Calculated properties

[r2SCAN+rVV10] monoclinic Ag2MgSn2Cl8 (space group C2, monoclinic): density = 4.07 g cm⁻³, decomposition energy (negative if stable) = 21 meV/atom, cohesive energy per atom = 3.23 eV atom⁻¹
[r2SCAN] tetragonal Li2WO4 (space group I-42d, tetragonal): density = 4.95 g cm⁻³, decomposition energy (negative if stable) = 18 meV/atom, cohesive energy per atom = 5.62 eV atom⁻¹
[PBEsol] rhombohedral Y2Pd6B (space group R-3m, rhombohedral): density = 9.67 g cm⁻³, decomposition energy (negative if stable) = -65 meV/atom, DOS at the Fermi level = 0.38 per eV per atom
[r2SCAN] tetragonal CaGa (space group I4_1/amd, tetragonal): density = 3.49 g cm⁻³, decomposition energy (negative if stable) = 8 meV/atom, cohesive energy per atom = 3.00 eV atom⁻¹, DOS at the Fermi level = 0.76 per eV per atom
[r2SCAN+rVV10] rhombohedral Sb2O3(SO4)2 (space group R32, rhombohedral): density = 4.39 g cm⁻³, decomposition energy (negative if stable) = -51 meV/atom, cohesive energy per atom = 4.25 eV atom⁻¹
[r2SCAN+rVV10] monoclinic Cd2Al2Te5 (space group C2, monoclinic): density = 5.16 g cm⁻³, decomposition energy (negative if stable) = 13 meV/atom, cohesive energy per atom = 3.05 eV atom⁻¹
[r2SCAN] tetragonal Y2WN2 (space group P4/nmm, tetragonal): density = 8.64 g cm⁻³, decomposition energy (negative if stable) = 103 meV/atom, cohesive energy per atom = 6.62 eV atom⁻¹, DOS at the Fermi level = 0.17 per eV per atom
[r2SCAN] cubic Ca3Al (space group Pm-3m, cubic): density = 1.92 g cm⁻³, cohesive energy per atom = 2.51 eV atom⁻¹, DOS at the Fermi level = 0.952 per eV per atom; vs experiment: Ca3Al (amorphous): density 1.8 g/cm³